HSE06 run on silicon (Si), interstitial O next to substitutional In, charge 0, spin 1/2, about Cs symmetry, nucleus: Si with 4 Si at 2.35 to 2.36 Å, 7.47 Å from the atom with the most spin (remark: the isotropic part lacks core polarization) finished: isotropic ²⁹Si hyperfine coupling a = -24.1 MHz, axial ²⁹Si hyperfine coupling b (A∥ = a + 2b) = -3.65 MHz